Computed values

formula, symmetry, theory, result
CsAmCl3, P4/mbm, r2SCAN+rVV10, mean Bader basin volume (Cs) 40.4 Å³; mean Bader basin volume (Am) 22.9 Å³; mean Bader basin volume (Cl) 35.2 Å³
FrPaS3, Pm-3m, r2SCAN+rVV10, mean Bader basin volume (Fr) 38.0 Å³; mean Bader basin volume (Pa) 18.8 Å³; mean Bader basin volume (S) 30.3 Å³